DFT results

With r2SCAN, we obtain for the (110) surface of VMnAs (P4/nmm) (ending in half a plane of V over MnAs) a surface energy σ of 1.45 J/m².
Calculations on the (011) PdK2S2 surface (Immm, No. 71) (K-terminated, with S beneath) with r2SCAN yield a surface energy σ of 0.33 J/m².
Calculations on the (010) silver tetraiodozincate surface (Pmn21, No. 31) (Ag2I2-terminated, with Zn beneath) with r²SCAN+rVV10 yield a surface energy σ of 0.22 J/m².
With r²SCAN+rVV10, we obtain for the (010) Cd(H2PO3)2·H2O surface (P-1, No. 2) (H-terminated, with O beneath) a surface energy σ of 0.27 J/m².
With r2SCAN, we obtain for the (001) Ir2Y5 surface (C2/c, No. 15) (YIr-terminated, with Y beneath) a surface energy σ of 1.26 J/m².
With r2SCAN, we obtain for the (111) PbFCl-type lanthanum fluorosulfide surface (La-terminated, with S beneath) a surface energy σ of 0.73 J/m².
With r2SCAN, we obtain for the (10-11) Ga3Ti2Zr3 surface (P63/mcm, No. 193) (terminated by a half layer of Zr, with TiGa, ZrGa, TiGa and 2 Zr beneath) a surface energy σ of 1.96 J/m².
Calculations on the (01-12) surface of corundum-type V2O3 (R-3c) (ending in O over V) with r2SCAN yield a surface energy σ of 1.38 J/m².
With r2SCAN, we obtain for the (001) surface of ThCr2Si2-type LaCo2P2 (I4/mmm) (ending in half a plane of La over P) a surface energy σ of 1.23 J/m².
With r²SCAN+rVV10, we obtain for the (101) CeTeCl surface (Pnma, No. 62) (CeTe-terminated, with Te beneath) a surface energy σ of 0.72 J/m².
Calculations on the (110) WTa2 surface (I4/mmm, No. 139) (WTa2-terminated, with WTa2 beneath) with r2SCAN yield a surface energy σ of 2.85 J/m².
With r2SCAN, we obtain for the (001) HZO surface (I41/a, No. 88) (terminated by 2 O, with HfZr beneath) a surface energy σ of 1.43 J/m².
With r2SCAN, we obtain for the (0001) Cu4SrAs2 surface (R-3m, No. 166) (Cu-terminated, with Cu and As beneath) a surface energy σ of 0.89 J/m².
Calculations on the (10-10) PtMg3 surface (P63/mmc, No. 194) (terminated by a half layer of Mg, with Mg2Pt beneath) with r2SCAN yield a surface energy σ of 1.00 J/m².
With r2SCAN, we obtain for the (11-20) surface of MgZnSeS (R3m) (ending in MgZnSeS over MgZnSeS) a surface energy σ of 0.55 J/m².
With r2SCAN, we obtain for the (010) X1-lanthanum oxyorthosilicate surface (O-terminated, with La beneath) a surface energy σ of 0.90 J/m².